Simulation summary

At the DFT-r2SCAN level, DyAgPb (P63mc) shows a net magnetic moment of 1.61 μB per atom.